With r²SCAN, we obtain for ThIrAl [P-62m] a magnetization M of 0.00 μB/atom.